Calculated properties

amorphous SiO$_{2}$ with 4.1 F atoms/nm², N atom (in C8H24MoN4; bonded to 2 C and Mo, and to Si of the surface) of reacted Mo(NMe2)4 (inserted into a surface Si-O bond), coverage 0.69 per nm² by HSE06 ΔSCF on r²SCAN+rVV10 geometries (remark: its lab check passed, but had no case like this; one small patch, and a learned potential made the glass; the surface is metastable, as it has a lower form; other products may be lower) -> E$_{B}$(N 1s) (adsorbate-free surface E$_{vac}$ = 0, calibrated to one experimental line) 405.20 eV
clean monoclinic HfO$_{2}$(-111) surface, N atom (bonded to 2 C and Zr, and to Hf of the surface; N-C 1.46 to 1.48 Å, N-Zr 2.37 Å, N-surface Hf 2.37 Å) of intact adsorbed ZrCp(NMe2)3, coverage 0.76 per nm² by HSE06 ΔSCF on r²SCAN+rVV10 geometries (remark: its lab check passed, but had no case like this) -> E$_{B}$(N 1s) (adsorbate-free surface E$_{vac}$ = 0, calibrated to one experimental line) 403.28 eV
beta-Si$_{3}$N$_{4}$ (0001) (clean surface), surface N atom (bonded to H and 2 Si; 0.3 Å below the adsorbate-free surface's top heavy atom) beside reacted C2H6 (split into C2H5 (on Si) and H (on N)), coverage 0.67 per nm² by HSE06 ΔSCF on r²SCAN+rVV10 geometries (remark: its lab check passed, but had no case like this; the surface is metastable, as it has a lower form; other products may be lower) -> E$_{B}$(N 1s) (adsorbate-free surface E$_{vac}$ = 0, calibrated to one experimental line) 404.27 eV, binding energy offset of the nitrogen 1s photoemission peak from the substrate's own peak 1.61 eV
bare TiN (100) substrate, N atom (in C2H6N; bonded to 2 C, and to Ti of the surface) of the adsorbed product of the step W(NtBu)2(NMe2)2 → W(NtBu)2(NMe2)* + NMe2*, coverage 0.86 per nm² by PBEsol ΔSCF on r²SCAN+rVV10 geometries (remark: its lab check passed, but had no case like this; the product may have lower forms) -> N 1s binding energy (referenced to the Fermi level, calibrated to one measured line) 397.96 eV, binding energy offset of the nitrogen 1s photoemission peak from the substrate's own peak 0.53 eV
clean monoclinic ZrO$_{2}$(-111) surface, N atom (bonded to 2 C and Ti, and to Zr of the surface; one of 2 alike) of intact adsorbed Ti(NMe2)4, coverage 0.75 per nm² by r²SCAN ΔSCF on r²SCAN+rVV10 geometries (remark: its lab check passed, but had no case like this) -> E$_{B}$(N 1s) (adsorbate-free surface E$_{vac}$ = 0, calibrated to one experimental line) 402.63 eV